DFT results

| Compound | Space group | System | Theory | Remark | Result |
|---|---|---|---|---|---|
| monoclinic MnPTe$_3$ | C2/m, no. 12 | - | PBE+D2 | - | DOS near E$_F$ (about ±0.2 eV) 0.412 states/eV per atom; maximum site-projected spin moment 2.632 μ_B |
| tetragonal Al$_3$Cu$_2$Co | P4/mmm, no. 123 | - | PBE | - | DOS near E$_F$ (about ±0.2 eV) 0.316 states/eV per atom; spin polarisation in the vicinity of the Fermi level -14.92 %; maximum site-projected spin moment 0.519 μ_B |
| rhombohedral AgFe$_2$LiO$_6$ | R32, no. 155 | - | SCAN | doubtful | DOS near E$_F$ (about ±0.2 eV) 0.366 states/eV per atom; spin polarisation in the vicinity of the Fermi level -95.66 % |
| trigonal PbGeCS | P3m1, no. 156 | - | r2SCAN+rVV10 | - | DOS near E$_F$ (about ±0.2 eV) 0.473 states/eV per atom; mean Fermi velocity ⟨v$_F$⟩ 5.594 10⁵ m/s |
| cubic NiCoFe$_2$ | Fm$\bar{3}$m, no. 225 | - | vdW-DF-cx | - | DOS near E$_F$ (about ±0.2 eV) 1.466 states/eV per atom; mean Fermi velocity ⟨v$_F$⟩ 2.002 10⁵ m/s; spin polarisation in the vicinity of the Fermi level -80.16 %; maximum site-projected spin moment 2.668 μ_B |
| AuCuSn2 | Imm2 | - | PBE | - | DOS near E$_F$ (about ±0.2 eV) 0.310 states/eV per atom |
| monoclinic Si$_4$CSn$_3$ | Pm, no. 6 | ε_[010] = +3%, uniaxial | LDA | - | DOS near E$_F$ (about ±0.2 eV) 0.119 states/eV per atom; strain-induced change in total energy 4.489 meV atom⁻¹; uniaxial stress σ (positive in tension) 2.293 GPa |
| orthorhombic NbHf$_2$Y | Pmm2, no. 25 | - | PBEsol | - | DOS near E$_F$ (about ±0.2 eV) 1.024 states/eV per atom; mean Fermi velocity ⟨v$_F$⟩ 2.676 10⁵ m/s |
| monoclinic Ti$_2$Hf | C2/m, no. 12 | uniaxial ε_[001] = +2.4%, ε$_⊥$ = 0 | PBE | - | DOS near E$_F$ (about ±0.2 eV) 1.121 states/eV per atom; strain-induced change in total energy 5.457 meV atom⁻¹; uniaxial stress σ (positive in tension) 3.781 GPa |
| tetragonal WHfC$_2$ | P4/mmm, no. 123 | at the lattice parameters of HfTiC$_2$ | PBE | - | DOS near E$_F$ (about ±0.2 eV) 0.366 states/eV per atom; mean Fermi velocity ⟨v$_F$⟩ 7.519 10⁵ m/s; Voigt–Reuss–Hill shear modulus 194.7 GPa; E$_{VRH}$ 476.4 GPa; c$_{11}$ 522.5 GPa; c$_{12}$ 228.1 GPa |
| orthorhombic MoIrO$_5$ | Amm2, no. 38 | ε$_{biax}$ = +1.6% in the (001) plane | PBE | - | DOS near E$_F$ (about ±0.2 eV) 0.294 states/eV per atom |
| SrGa2 | P6/mmm | -3% uniaxial strain along [1-100] | optB88-vdW | - | DOS near E$_F$ (about ±0.2 eV) 0.436 states/eV per atom; mean Fermi velocity ⟨v$_F$⟩ 5.640 10⁵ m/s; uniaxial stress σ (positive in tension) -3.472 GPa |
| cubic LaH$_3$ | - | - | PBEsol | doubtful | DOS near E$_F$ (about ±0.2 eV) 0.037 states/eV per atom |
| rhombohedral SnC | R$\bar{3}$m, no. 166 | - | PBE | - | DOS near E$_F$ (about ±0.2 eV) 0.144 states/eV per atom |
| cubic RuHfSi | F$\bar{4}$3m, no. 216 | - | PBEsol | - | DOS near E$_F$ (about ±0.2 eV) 1.266 states/eV per atom; mean Fermi velocity ⟨v$_F$⟩ 3.055 10⁵ m/s; Voigt–Reuss–Hill shear modulus 36.44 GPa; E$_{VRH}$ 101.9 GPa; c$_{11}$ 222.8 GPa; c$_{12}$ 139.4 GPa |
| orthorhombic Sn$_2$CuAg$_5$ | Pmm2, no. 25 | - | rSCAN | - | DOS near E$_F$ (about ±0.2 eV) 0.272 states/eV per atom |
| tetragonal Sr$_2$SbVO$_6$ | P4/mmm, no. 123 | - | PBE | - | DOS near E$_F$ (about ±0.2 eV) 0.240 states/eV per atom; spin polarisation in the vicinity of the Fermi level 79.46 %; maximum site-projected spin moment 1.634 μ_B |
| Re3FeSi4 | R3 | - | rSCAN | - | DOS near E$_F$ (about ±0.2 eV) 0.499 states/eV per atom |
| CePrH4 | R-3m | - | PBE | - | DOS near E$_F$ (about ±0.2 eV) 2.609 states/eV per atom; spin polarisation in the vicinity of the Fermi level 43.58 %; maximum site-projected spin moment 2.124 μ_B |
| orthorhombic ScBN$_2$ | Pmm2, no. 25 | at the lattice parameters of AlBN$_2$ | rev-vdW-DF2 | - | DOS near E$_F$ (about ±0.2 eV) 0.180 states/eV per atom |
| orthorhombic ZrMoCSn | Pmm2, no. 25 | - | PBE | - | DOS near E$_F$ (about ±0.2 eV) 0.949 states/eV per atom; mean Fermi velocity ⟨v$_F$⟩ 2.833 10⁵ m/s |
| tetragonal Ru$_4$NbTaTi$_2$ | P4/mmm, no. 123 | ε$_{biax}$ = +0.8% in the (001) plane | PBEsol | - | DOS near E$_F$ (about ±0.2 eV) 0.750 states/eV per atom; direction-averaged in-plane stress σ$_{ip}$ (positive for tension) 2.421 GPa |
| monoclinic Ti$_4$CN$_3$ | C2/m, no. 12 | ε$_{biax}$ = +1.2% in the (001) plane | r2SCAN | - | DOS near E$_F$ (about ±0.2 eV) 0.358 states/eV per atom |
| Sr3Zr3In2N2 | P-4m2 | - | LDA | - | DOS near E$_F$ (about ±0.2 eV) 0.577 states/eV per atom |